Simulation summary

| compound | system | functional | remark | net Bader charge of the adsorbate [e] | change in vacuum level on adsorption [eV] |
|---|---|---|---|---|---|
| BH3 adsorbed on α-cristobalite SiO2(101) with 2.4 × 10¹⁴ OSiMe3 and 2.4 × 10¹⁴ OH per cm² | undissociated, 0.61 molecules/nm² | r2SCAN+rVV10 | distant slab atoms move, so it may depend on the cell's size; one of several forms of this termination; at best metastable, as a reacted form is lower in r2SCAN+rVV10 | -0.02 | 0.26 |